Simulation summary

- cubic Y2O3 [Ia-3], Hf on Y's site next to interstitial O, in its lowest form at each charge: r2SCAN meta-GGA (remark: not checked against measurements) lowest principal value of the elastic dipole tensor for q = -1, E_F = E_VBM (positive = expansive) -3.3 eV, intermediate principal value of the elastic dipole tensor (positive = expansive) for charge state -1, Fermi level at the VBM 0.3 eV, largest principal value of the elastic dipole tensor in charge state -1 with the Fermi level at the VBM (positive for lattice expansion) 2.6 eV
- cubic Sc2O3 [Ia-3], Mg on Sc's site next to N on O's site, in its lowest form at each charge: HSE06 hybrid DFT (remark: the supercell may bias an open shell's anisotropy; not checked against measurements) lowest principal value of the elastic dipole tensor for q = +3, E_F = E_VBM (positive = expansive) 6.0 eV, intermediate principal value of the elastic dipole tensor (positive = expansive) for charge state +3, Fermi level at the VBM 9.2 eV, largest principal value of the elastic dipole tensor in charge state +3 with the Fermi level at the VBM (positive for lattice expansion) 12.6 eV
- germanium, vacancy–Bi defect pair (V_Ge–Bi_Ge), lowest-energy configuration for each charge state: HSE06 hybrid DFT lowest principal value of the elastic dipole tensor for q = -2, E_F = E_VBM (positive = expansive) -5.3 eV, intermediate principal value of the elastic dipole tensor (positive = expansive) for charge state -2, Fermi level at the VBM -2.0 eV, largest principal value of the elastic dipole tensor in charge state -2 with the Fermi level at the VBM (positive for lattice expansion) 2.0 eV
- hafnon (hafnium silicate), vacancy–Si defect pair (V_O–Si_Hf), lowest-energy configuration for each charge state: DD-r²SCAN (remark: not checked against measurements) lowest principal value of the elastic dipole tensor for q = +2, E_F = E_VBM (positive = expansive) -32.4 eV, intermediate principal value of the elastic dipole tensor (positive = expansive) for charge state +2, Fermi level at the VBM -10.0 eV, largest principal value of the elastic dipole tensor in charge state +2 with the Fermi level at the VBM (positive for lattice expansion) -0.6 eV
- 4H-silicon carbide, O–Mg defect pair (O_C–Mg_Si), lowest-energy configuration for each charge state: HSE06 hybrid DFT (remark: not checked against measurements) lowest principal value of the force dipole tensor at defect charge q = 0 (positive when it dilates the crystal) 3.9 eV, second-largest principal component of the elastic dipole tensor for charge state 0 (positive if the defect expands the lattice) 6.6 eV, P_1 in the 0 charge state (elastic dipole principal values ordered P_1 ≥ P_2 ≥ P_3, positive for dilatation of the crystal) 7.9 eV
- beta-gallium oxide [C2/m], Ca–Be defect pair (Ca_Ga–Be_Ga), lowest-energy configuration for each charge state: HSE06 hybrid DFT (remark: the supercell may bias an open shell's anisotropy; not checked against measurements) lowest principal value of the elastic dipole tensor for q = -1, E_F = E_VBM (positive = expansive) 3.0 eV, intermediate principal value of the elastic dipole tensor (positive = expansive) for charge state -1, Fermi level at the VBM 5.0 eV, largest principal value of the elastic dipole tensor in charge state -1 with the Fermi level at the VBM (positive for lattice expansion) 7.8 eV
- aluminum nitride, Hf–Ca defect pair (Hf_Al–Ca_Al), lowest-energy configuration for each charge state: DD-r²SCAN (remark: not checked against measurements) lowest principal value of the elastic dipole tensor for q = -1, E_F = E_VBM (positive = expansive) 17.5 eV, intermediate principal value of the elastic dipole tensor (positive = expansive) for charge state -1, Fermi level at the VBM 37.2 eV, largest principal value of the elastic dipole tensor in charge state -1 with the Fermi level at the VBM (positive for lattice expansion) 38.3 eV
- gallium arsenide, Ir substituting for Ga, lowest-energy configuration for each charge state: HSE06 hybrid DFT (remark: the spin is unsure) lowest principal value of the force dipole tensor at defect charge q = 0 (positive when it dilates the crystal) -4.9 eV, second-largest principal component of the elastic dipole tensor for charge state 0 (positive if the defect expands the lattice) 0.7 eV, P_1 in the 0 charge state (elastic dipole principal values ordered P_1 ≥ P_2 ≥ P_3, positive for dilatation of the crystal) 0.7 eV